Q: What does GGA-PBE give for the (1 1 0) ZrCrRu₂ surface in P4/mmm, #123 (slab thickness = 6.7 Å)?
A: The magnetic moment is 0.5 μB per atom.

Task: estimate the GGA-PBEsol result for AuCu3-type LaBi₃.
Answer: formation energy -0.6 eV per atom

Q: What does GGA-PBE give for the (112̄0) WMoN₂ surface in P3m1, #156 (slab thickness = 4.4 Å)?
A: The density of states within about 0.2 eV of the Fermi level is 0.472 states/eV per atom.

Task: estimate the GGA-PBEsol result for a sheet of Ge₂CrWTe₆ (remark: doubtful: the cell and its end members may not have kept one structure).
Answer: energy of mixing from GeCrTe3 and GeWTe3 as such sheets 14.95 meV/atom

When bulk NiO (NaCl type, Fm-3m) is measured, the band gap is 4.0 eV.
Task: estimate the optB86b-vdW result for the (1 1 0) rock-salt NiO surface (slab thickness = 7.2 Å) (remark: doubtful).
Answer: computed band gap 0.0 eV

Q: What does GGA-PBEsol give for a neutral vacancy on the nitrogen sublattice (V_N) (next to 4 In) in InAlN₂ in P3m1, #156 (32-atom supercell, referenced to the pure elements)?
A: The formation energy is 1.2 eV.

Task: estimate the GGA-PBE result for a neutral vacancy on the zinc sublattice (V_Zn) (site 2 of 4) in MgCdZn₄O₆ in P3m1, #156 (36 atoms per supercell).
Answer: mean outward shift of the defect site's first shell of neighbours 0.359 Å and largest shift of a host atom 0.397 Å

Q: What does GGA-PBEsol give for the (1 0 0) Pb₄Se₃Te surface in C2/m, #12 (slab thickness = 14.3 Å) (remark: doubtful: the cells may differ in a second way, such as a distortion that only some of them made, so their differences needn't come from the stated change)?
A: The electron affinity is 4.4 eV.